First-principles data

| Crystal | Method | Remark | Decadic logarithm of k∞ in s⁻¹ at a temperature of 200 °C | Decadic logarithm of k∞ in s⁻¹ at a temperature of 300 °C | Decadic logarithm of k∞ in s⁻¹ at a temperature of 400 °C |
|---|---|---|---|---|---|
| gas-phase reaction GeCl3(NHtBu) → GeCl3(NH2) + Me2C=CH2 | transition-state theory on r²SCAN-D4//PBE0-D3(BJ) | not checked against measurements | -11.9 | -7.4 | -4.2 |
| the gas-phase reaction SiH3(OiPr) → SiH2 + iPrOH | transition-state theory on CCSD(T)//PBE0-D3(BJ) | not checked against measurements | -22.1 | -15.9 | -11.6 |
| the gas-phase reaction TiCl3(NHEt) → TiCl3(NH2) + C2H4 | transition-state theory on CCSD(T)//PBE0-D3(BJ) | not checked against measurements | -19.7 | -13.8 | -9.7 |
| gas-phase reaction SiH3(NEt2) → SiH4 + EtN=CHMe | transition-state theory on ωB97M-V//PBE0-D3(BJ) | not checked against measurements | -20.1 | -14.2 | -10.1 |
| the gas-phase reaction PH2(NEt2) → PH2(NHEt) + C2H4 | transition-state theory on r²SCAN-D4//PBE0-D3(BJ) | not checked against measurements | -16.7 | -11.4 | -7.7 |
| gas-phase reaction Hf(tBu)(NMe2)3 → HfH(NMe2)3 + Me2C=CH2 | transition-state theory on CCSD(T)//PBE0-D3(BJ) | not checked against measurements | -3.1 | -0.3 | 1.8 |
| the gas-phase reaction AsH2(SH) → AsH + H2S | transition-state theory on ωB97M(2)//PBE0-D3(BJ) | not checked against measurements; the products need a change of spin | -8.8 | -4.9 | -2.1 |
| the gas-phase reaction Se(tBu)2 → SeH(tBu) + Me2C=CH2 | transition-state theory on ωB97M(2)//PBE0-D3(BJ) | not checked against measurements | -10.8 | -6.4 | -3.3 |
| the gas-phase reaction Pb(NEt2)4 → Pb(NHEt)(NEt2)3 + C2H4 | transition-state theory on ωB97M(2)//PBE0-D3(BJ) | not checked against measurements | -13.4 | -8.7 | -5.4 |
| gas-phase reaction SiH3(OiPr) → SiH3(OH) + propene | transition-state theory on r²SCAN-D4//PBE0-D3(BJ) | not checked against measurements | -11.7 | -7.2 | -4.1 |
| gas-phase reaction Ge(NHMe)4 → GeH(NHMe)3 + HN=CH2 | transition-state theory on r²SCAN-D4//PBE0-D3(BJ) | not checked against measurements | -19.0 | -13.4 | -9.4 |
| gas-phase reaction AsH2(CF3) → AsH + CHF3 | transition-state theory on r²SCAN-D4//PBE0-D3(BJ) | not checked against measurements; the products need a change of spin | -14.0 | -9.2 | -5.8 |